First-principles data

Formula, Space group, Method, Energy ħω_pl of the lowest plasma resonance (highest-conductivity or mean polarisation) [eV]
Li2Bi, Cmcm, "r2SCAN+rVV10, for the best-conducting or the mean polarisation", 12.50